{"compound": "CuAu-type LiBi", "system": "Sn(Bi) center, 1 of 16 replaced", "method": "AM05", "density of states within about 0.4 eV of the Fermi level [states/eV per atom]": 0.339}
{"compound": "FeAu5", "space_group": "C2/m, #12", "method": "r²SCAN", "density [g/cm³]": 17.02, "mean distance to the nearest neighbour [Å]": 2.785, "lattice constant a [Å]": 12.10, "lattice constant b [Å]": 2.899, "lattice constant c [Å]": 5.967, "β of the conventional cell [°]": 104.0}